Simulation summary

| compound | system | method | remark | Fermi-level density of states of cation layer 1 [per eV per cation] | Fermi-level density of states of cation layer 2 [per eV per cation] | Fermi-level density of states of cation layer 3 [per eV per cation] | Fermi-level density of states of cation layer 4 [per eV per cation] | Fermi-level density of states of cation layer 5 [per eV per cation] | Fermi-level density of states of cation layer 6 [per eV per cation] |
|---|---|---|---|---|---|---|---|---|---|
| shorted thin-film capacitor of wurtzite-structured ZnO(0001) with N-terminated HfN(111) as top and bottom electrodes | 8 cation monolayers, rocksalt HfN epitaxially strained to the film, atomically sharp interfaces, monodomain, layers counted along P | r2SCAN+rVV10 | not checked against measurements; an electrode reconstructed | 0.0093 | 0.0037 | 0.0020 | 0.0018 | 0.0019 | 0.0018 |